Simulation summary

## ordered Sr0.5Ca1.5Ge (space group Pmc21), (1 1 0) facet, 8.5 Å film
r2SCAN+rVV10 results
surface energy σ: 0.88 J/m²

## Cs2NiPt2Se4 (space group Fmmm), neutral cesium vacancy (V_Cs), 36-atom cell, from the pure elements
HSE06 results
remark: doubtful: it includes the strain energy of another functional's geometry
formation enthalpy: 2.91 eV

## Nb2Au3 (space group I4/mmm), (110) surface, 6.1 Å film
HSEsol results
density of electronic states g(E) within roughly 0.2 eV on either side of the Fermi level: 0.581 states/eV per atom

## CSV2 (space group R-3m), (11-20) facet, 7.6 Å film
LDA results
E_vac − EF: 4.32 eV

## Ga11GeS6Se6 (space group P31m), close pair
HSE06+D3(BJ) results
theoretical largest energy gap near the Fermi level: 1.172 eV
theoretical energy gap between occupied and unoccupied states: 1.172 eV

## Al3As4Ga5Sb4 (space group Cm), tin on the antimony site (Sn_Sb) (site 1 of 4), 1 in 8
PBEsol+D3(BJ) results
remark: doubtful
total magnetic moment per cell: 0.060 μB
highest spin moment of any atom: 0.006 μB

## CuPY (space group P-6m2), (11-20) facet, 7.8 Å film
HSE06 results
remark: doubtful: it includes the strain energy of another functional's geometry
surface energy σ: 1.52 J/m²

## Eu (space group P63/mmc)
OFR2 results
density of electronic states g(E) within roughly 0.2 eV on either side of the Fermi level: 2.314 states/eV per atom
Fermi-surface average of vF: 1.962 10⁵ m/s
degree of spin polarisation around EF: 48.09 %
highest spin moment of any atom: 6.507 μB
lab value: Eu (Im-3m): ordered moment = 5.9 μB (for Eu, average atomic moment, neutron diffraction)

## AuPdS4V2 (space group P-3m1)
PBEsol+DMFT results
maximum dynamically screened moment of a d shell in the paramagnetic state: 0.216 μB
maximum equal-time d-shell moment: 1.815 μB

## AsMn2 (space group F-43m), (1 1 0) facet, 5.8 Å film
mBEEF results
remark: doubtful
E_vac − EF: 4.43 eV

## AgCu2PS4 (space group Pmn21)
HLE17 results
theoretical largest energy gap near the Fermi level: 1.858 eV
theoretical energy gap between occupied and unoccupied states: 1.858 eV

## CoO6RhSr (space group P312)
HSE06 results
highest spin moment of any atom: 1.141 μB

## PbSnTe2, (11-20) film, about 9 Å thick ({110} on the underlying cubic axes), with Se for the outermost Te
HSE06 results
conduction band minimum below the vacuum level: 3.72 eV

## AgCeSi2 (space group Cmcm), (0 0 1) facet, 8.3 Å film
vdW-DF2 results
remark: doubtful: it includes the strain energy of another functional's geometry
surface energy σ: 0.86 J/m²

## AuNi2Pt3 (space group P4/mmm), (1 1 0) facet, 3.9 Å film
r²SCAN results
density of electronic states g(E) within roughly 0.2 eV on either side of the Fermi level: 0.874 states/eV per atom
degree of spin polarisation around EF: -55.23 %
highest spin moment of any atom: 1.076 μB

## AuFeSb4 (space group P21/c), (0 0 1) facet, 12.9 Å film
r²SCAN results
E_vac − EF: 4.23 eV

## Na3AuIn2 (space group Fd-3m), neutral Au vacancy, 24-atom cell, from the pure elements
r²SCAN results
formation enthalpy: 1.55 eV

## As3Se2SCl3 (space group R3)
r2SCAN+D3(BJ) results
cell volume per atom: 23.4 Å3/atom

## Zr2Ni12Si7 (space group P-3), Zn substituting for Si (6-fold site), 1 in 14
PBEsol results
remark: doubtful: the average over energy may be far from the value at the Fermi level itself, and can even change the other way
density of electronic states g(E) within roughly 0.4 eV on either side of the Fermi level: 0.533 states/eV per atom

## βII-Li2MnO4Si, iron on the manganese site (Fe_Mn), 1 in 4
vdW-DF-cx results
total magnetic moment per cell: 19 μB
highest spin moment of any atom: 4.438 μB

## SSeZr (space group Pmn21), neutral selenium vacancy (V_Se) (site 2 of 2), 24-atom cell, from the pure elements
HSE06+D3(BJ) results
remark: doubtful: it includes the strain energy of another functional's geometry
formation enthalpy: 4.19 eV

## BiCa2O6Sb (space group R3), neutral oxygen vacancy (V_O) (4-fold site), 40-atom cell, from the pure elements
optB86b-vdW results
remark: doubtful: it includes the strain energy of another functional's geometry
formation enthalpy: 4.15 eV

## Al3Cu7 (space group C2/m), (1 1 0) facet, 7.1 Å film
LDA results
density of electronic states g(E) within roughly 0.2 eV on either side of the Fermi level: 0.274 states/eV per atom

## Hf2S5SeSn (space group P3m1), phosphorus on the selenium site (P_Se), 1 in 4
r2SCAN+D3(BJ) results
remark: doubtful: the moment doesn't fit the electron count, so bands are partly filled on this k-mesh
total magnetic moment per cell: 0.753 μB
highest spin moment of any atom: 0.154 μB